{"compound": "InAlP2", "space_group": "P-4m2", "system": "Sb on Al's site", "method": "HSE06", "closest antimony–phosphorus distance, charge state +2 [Å]": 2.50, "magnitude of the Sb displacement from its lattice site for defect charge +2 [Å]": 0.00, "closest antimony–phosphorus distance, charge state +1 [Å]": 2.58, "magnitude of the Sb displacement from its lattice site for defect charge +1 [Å]": 0.05, "closest antimony–phosphorus distance, charge state 0 [Å]": 2.60, "magnitude of the Sb displacement from its lattice site for defect charge 0 [Å]": 0.24}